Simulation summary

r2SCAN+rVV10 predicts that ZrO₂ + 6.25 at.% Ga (cation basis), orthorhombic Pbca, antipolar, with 1.56% of O sites empty to balance the dopant charge (polar-phase (001) in-plane lattice, ε∥ = +2%, this phase in its lowest-energy epitaxial orientation, single quasirandom Zr₃₀Ga₂O₆₃ supercell) has a volume per cation of 34.15 Å3 and a half the trace of the in-plane stress tensor (tensile positive) of 7.1 GPa.
r2SCAN+rVV10 predicts that Er-substituted polar orthorhombic ZrO₂ with Er on 6.25% of cation sites and 1.56% of the O sites vacant to compensate it ((001) film, -2% biaxial strain, Zr₃₀Er₂O₆₃ SQS cell, homogeneous polarization switching with polar and spacer layers interchanged) (remark: 4f levels left out) has a volume per cation at the transition state of 33.29 Å3 and a calculated bandgap (at the transition state) of 4.0 eV.
r2SCAN+rVV10 predicts that P-doped wurtzite AlN (8.33% anion substitution) (no applied stress, Al₄₈P₄N₄₄ supercell, polarization reversed uniformly by way of the layered hexagonal phase) has a volume per cation at the transition state of 20.92 Å3, a c/a ratio at the transition state of 1.303 and a calculated bandgap (at the transition state) of 3.2 eV.
r2SCAN+rVV10 gives zinc blende ZnO with Li on 8.33% of the cation sites and Al on 8.33% of the cation sites (stress-free, one quasi-random Zn40Li4Al4O48 cell) a volume per cation of 22.82 Å3.
r2SCAN+rVV10 gives non-polar orthorhombic (Pbcn) Hf0.5Zr0.5O2 with Sc on 3.12% of the cation sites and F on 1.56% of the anion sites (stress-free, one quasi-random Zr16Hf15ScO63F cell) a volume per cation of 36.67 Å3.